1. Si-I, C substitutional adjacent to a Pt substitutional, charge -1, spin 1/2, about Cs symmetry, nucleus: Si with 3 Si at 2.37 Å and 1 Pt at 2.40 Å, 2.4 Å from the atom with the most spin: HSE06 (remark: rough, as it's sensitive to the k-mesh; the isotropic part lacks core polarization) isotropic ²⁹Si hyperfine coupling a -202 MHz, axial ²⁹Si hyperfine coupling b (A∥ = a + 2b) -19.2 MHz
2. zinc-blende SiC, C-site O adjacent to a Si-site vacancy, 3C polytype, charge -1, spin 1/2, about Cs symmetry, nucleus: Si with 4 C at 1.83 to 1.91 Å, 1.83 Å from the atom with the most spin: DD-PBE0 on HSE06 geometries (remark: the isotropic part lacks core polarization) isotropic ²⁹Si hyperfine coupling a 26.5 MHz, axial ²⁹Si hyperfine coupling b (A∥ = a + 2b) 0.48 MHz
3. β-Si3N4 (P63/m), Hf on Si's site, charge -1, spin 1/2, about Cs symmetry, nucleus: Si with 4 N at 1.67 to 1.74 Å, 3.24 Å from the atom with the most spin: PBEsol on HSE06 geometries (remark: the isotropic part lacks core polarization) isotropic ²⁹Si hyperfine coupling a -14.0 MHz, axial ²⁹Si hyperfine coupling b (A∥ = a + 2b) -1.18 MHz
4. alpha-quartz SiO₂ (P3₂21), O-site C adjacent to Si-site C, charge +1, spin 1/2, about C1 symmetry, nucleus: Si with 4 O at 1.59 to 1.70 Å, 4.01 Å from the atom with the most spin: DD-PBE0 on HSE06 geometries (remark: the isotropic part lacks core polarization) isotropic ²⁹Si hyperfine coupling a -4.72 MHz, axial ²⁹Si hyperfine coupling b (A∥ = a + 2b) -0.78 MHz